DFT results

crystal; space group; functional; remark; alloy formation enthalpy from the F-43m parent compounds BP and GaP [meV atom⁻¹]
GaBP2; P-4m2; DFT-PBE; doubtful: the cell and its end members may not have kept one structure; 243.0